Formula; Symmetry; System; Theory; Enthalpy relative to hcp [meV/atom]
fcc Cu; -; at 9 GPa; GFN1-xTB (tight binding); -2.500
Y; Fm3̄m; at 6 GPa; PET-MAD-S 1.6 (machine-learned potential); 32.87